Simulation summary

Formula & Method & Maximum e$_{33}$ over all directions [C m⁻²] & Maximum longitudinal piezoelectric strain coefficient [pC/N] & Largest shear component of the piezoelectric strain tensor [pC/N] & Absolute value of the hydrostatic piezoelectric charge coefficient [pC/N] & max. longitudinal piezo voltage constant g [mV m/N] & Largest electromechanical coupling k_t² [%] \\
\hline
wurtz-stannite Ag$_{2}$CdSiS$_{4}$ & r²SCAN & 0.47 & 9.4 & 17.4 & 0.6 & 109 & 2.6 \\